| Crystal | Case | Method | Remark | Result |
|---|---|---|---|---|
| tetragonal (P42/nmc) Hf₀.₅Zr₀.₅O₂ co-doped with 12.5 at.% La and 6.25 at.% W (cation basis) | zero external stress, random alloy modelled by one Hf₁₃Zr₁₃La₄W₂O₆₄ SQS | r²SCAN+rVV10 | the tetragonal cell is distorted, and is tetragonal only on average | mean bond distance of Hf to its bonded neighbours 2.103 Å |
| BaTiO₃ in the perovskite structure with 1 Sr and 1 Hf substituting for Ba and Ti, respectively, per 8 f.u. | one special quasirandom structure, stress-free, space group R3m | r²SCAN+rVV10 | not checked against measurements | average Hf–ligand bond length 2.072 Å; shortest nearest-neighbour bond length at Hf sites 2.056 Å; Hf effective coordination number 6; Δr_max(Hf) from the ideal site 0.06 Å; Δr_max(O) from the ideal site 0.08 Å |